Crystal  Symmetry  Method  Result
Cs2LiAlCl6  Fm-3m  HSE06 hybrid DFT  computed smallest direct gap 5.39 eV
hexagonal La1 Mg3 Sb3  P63/mmc, #194  r²SCAN+rVV10  net magnetization 0.00 μ_B/atom
orthorhombic Cu2 Hf1 Li2 S4  P222, #16  DFT (PBE)  theoretical density 4.16 g cm⁻³; energy above the convex hull of competing phases 55 meV/atom; atomisation energy per atom 4.19 eV/atom
CaLaCoO4  P4/mmm  r2SCAN meta-GGA  computed band-gap energy 0.00 eV
tetragonal O4 Se1 Te1 Th3  I4mm, #107  r2SCAN meta-GGA  G 54 GPa; elastic modulus 133 GPa
rhombohedral Ca3 Fe1 Ir1 O6  R-3c, #167  r2SCAN meta-GGA  computed band-gap energy 0.94 eV
CdMn2O3  Cmc21  r²SCAN+U  theoretical density 5.24 g cm⁻³; energy above the convex hull of competing phases 34 meV/atom
monoclinic Fe4 Mn1 O8  C2/m, #12  r²SCAN+U  formation energy per atom -1.65 eV/atom